## Ba2PtBi6 in P-3m1
r2SCAN+rVV10 results
plasma energy ħω_p: 3.51 eV
Fermi velocity vF (rms): 4.45 ×10⁵ m/s
resistivity–mean free path product (ρλ): 20.3 ×10⁻¹⁶ Ω m²
ωp,min: 2.94 eV
largest principal plasma frequency: 3.76 eV
resistivity–mean free path product along the best axis: 17.7 ×10⁻¹⁶ Ω m²

## KRh2As2 in I4/mmm
DFT (r2SCAN) results
unscreened Drude plasma frequency ħω_p: 3.39 eV
lowest unscreened intraband plasma energy over electric-field directions: 1.46 eV
lowest plasmon frequency: 11.67 eV
solar absorptance αs (opaque): 60 %
daylight transmission at 10 nm thickness: 32 %
hyperbolic window width: 0.05 eV

## La2Am in R-3m, rhombohedral
DFT (r2SCAN) results
absorption cross section per unit volume of a small sphere in water from 400 to 700 nm: 16 μm²/μm³
absorption cross section per unit volume of a small sphere in water from 700 to 1350 nm: 4.1 μm²/μm³

## Cu7P in Fm-3m, cubic
DFT (r2SCAN) results
imaginary dielectric function ε2 (interband only) at 0.5 eV: 118
imaginary dielectric function ε2 (interband only) at 0.75 eV: 98
imaginary dielectric function ε2 (interband only) at 1 eV: 72
imaginary dielectric function ε2 (interband only) at 1.25 eV: 46
imaginary dielectric function ε2 (interband only) at 1.5 eV: 23
imaginary dielectric function ε2 (interband only) at 2 eV: 13